[ωB97X-D3(BJ)] gaseous SiHMe2⁺, singlet, cation of: hydridodimethylsilicon: center–ligand internuclear distance R(Si–H) = 1.472 Å, center–ligand internuclear distance R(Si–C) = 1.816 Å, C–Si–C interatomic angle = 125 °, ∠C–Si–H = 117 °